Simulation summary

Compound; Case; Theory; Remark; Result
reaction Mo((CH3)3CN)2(N(CH3)2)2* → Mo((CH3)3CN)2(CH3NCH2)(N(CH3)2)* + H* on Mo(321); -; RPBE//rev-vdW-DF2; "only an estimate, as no saddle converged; further bonds break past the saddle"; "ETS − EIS, with the adsorbed reactant as initial state 0.91 eV; transition-state energy relative to the gas-phase reactant 0.16 eV"
elementary step Al(N(CH3)2)Cl2* → Cl* + Al(N(CH3)2)Cl* on the Al termination of Al3Ti(110); -; optB88-vdW//rev-vdW-DF2; the same calculation in rev-vdW-DF2 missed its lab check; "ETS − EIS, with the adsorbed reactant as initial state 0.26 eV; transition-state energy relative to the gas-phase reactant -2.22 eV"
surface reaction C2H5_ads → CH3_ads + CH2_ads over Ru(10-15); -; optB88-vdW//rev-vdW-DF2; the same calculation in rev-vdW-DF2 missed its lab check; ETS − EIS, with the adsorbed reactant as initial state 0.98 eV
the reaction RuH2(PF3)4* → RuH(PF3)4* + H* on Ru/Si-terminated CsCl-type RuSi(110); -; r2SCAN+rVV10//rev-vdW-DF2; the same calculation in rev-vdW-DF2 missed its lab check; "ETS − EIS, with the adsorbed reactant as initial state 0.26 eV; transition-state energy relative to the gas-phase reactant -0.89 eV"
the reaction MoO(OH)* → MoO* + OH* on Si-terminated hexagonal MoSi2(10-11); -; optB88-vdW//rev-vdW-DF2; "the same calculation in rev-vdW-DF2 missed its lab check; the barrier may be far too high, as the path may not begin at the reactant's lowest pose"; ETS − EIS, with the adsorbed reactant as initial state 1.10 eV
CH3CHCH2* -> CH3CHCH* + H* on γ-TiAl(110) with Al termination; -; rev-vdW-DF2; this method missed its lab check; "ETS − EIS, with the adsorbed reactant as initial state 0.52 eV; transition-state energy relative to the gas-phase reactant 0.11 eV"
reaction RhCp(CO)2* → Rh(CO)2* + (Cp)* on Rh(111); -; RPBE//rev-vdW-DF2; "it probably has a faster way to split; DFT didn't follow the whole path"; "ETS − EIS, with the adsorbed reactant as initial state 0.63 eV; transition-state energy relative to the gas-phase reactant -0.79 eV"
SiCl3N(C(CH3)(NCH3))(CH3)* → SiCl2N(C(CH3)(NCH3))(CH3)* + Cl* on Si-terminated RhSi(011) (MnP-type, b < a < c); -; RPBE//rev-vdW-DF2; "a lower, chelated state may have been missed; the saddle is mainly another motion than the bond's breaking; the reactant is unbound in this method, so this means little"; ETS − EIS, with the adsorbed reactant as initial state 0.67 eV
*CH2CHO → *CH2CO + *H over Ir(111); -; RPBE//rev-vdW-DF2; -; ETS − EIS, with the adsorbed reactant as initial state 0.21 eV
the reaction SiFI* → SiF* + I* on Si-terminated NbSi2(10-12); -; RPBE//rev-vdW-DF2; -; ETS − EIS, with the adsorbed reactant as initial state 0.09 eV
reaction Ni(CH2CHCH2)(Cp)* → Ni(CH2CHCH2)* + (Cp)* on Ni(111); -; RPBE//rev-vdW-DF2; "the saddle is mainly another motion than the bond's breaking; the reactant is unbound in this method, so this means little"; ETS − EIS, with the adsorbed reactant as initial state 0.77 eV
reaction HI* → H* + I* on Mo/N-terminated β-Mo2N(001); -; RPBE//rev-vdW-DF2; -; "ETS − EIS, with the adsorbed reactant as initial state 0.23 eV; transition-state energy relative to the gas-phase reactant 0.07 eV"
the reaction CH2CH* → C2H2* + H* on Ni/Si-terminated NiSi(111); -; optB88-vdW//rev-vdW-DF2; the same calculation in rev-vdW-DF2 missed its lab check; ETS − EIS, with the adsorbed reactant as initial state 1.38 eV
reaction AlCpCl* → AlCl* + (Cp)* on Al/Ir-terminated IrAl(110); -; optB88-vdW//rev-vdW-DF2; the same calculation in rev-vdW-DF2 missed its lab check; ETS − EIS, with the adsorbed reactant as initial state 0.38 eV
the reaction CH2N* → CH2* + N* on Ni-terminated δ-Ni2Si(100) (axes b < a < c); -; r2SCAN+rVV10//rev-vdW-DF2; the same calculation in rev-vdW-DF2 missed its lab check; ETS − EIS, with the adsorbed reactant as initial state 1.39 eV
the reaction WOCl4* → WOCl3* + Cl* on Si-terminated tetragonal WSi2(112); -; rev-vdW-DF2; "this method missed its lab check; the barrier may be too low, as DFT didn't follow the whole path; the saddle is mainly another motion than the bond's breaking"; "ETS − EIS, with the adsorbed reactant as initial state 0.36 eV; transition-state energy relative to the gas-phase reactant -1.96 eV"
elementary step cyclo[CH(SiCl3)CHCHCHCH]* → cyclo[CH(SiCl2)CHCHCHCH]* + Cl* over Si-terminated IrSi(011) (lattice parameters b < a < c); -; r2SCAN+rVV10//rev-vdW-DF2; "the same calculation in rev-vdW-DF2 missed its lab check; the barrier may be too low, as DFT didn't follow the whole path"; "ETS − EIS, with the adsorbed reactant as initial state 1.67 eV; transition-state energy relative to the gas-phase reactant -0.55 eV"
reaction Al(iPr-amd)(C2H5)2* → Al(iPr-amd)(C2H5)* + C2H5* on Al/Co-terminated CoAl(110); iPr-amd: N,N'-diisopropylacetamidinate; RPBE//rev-vdW-DF2; "the saddle has no imaginary mode on a rigid slab; the reactant is unbound in this method, so this means little"; ETS − EIS, with the adsorbed reactant as initial state 0.35 eV
the reaction TaCl2* → TaCl* + Cl* on N-terminated ε-TaN(10-11); -; RPBE//rev-vdW-DF2; -; ETS − EIS, with the adsorbed reactant as initial state 0.28 eV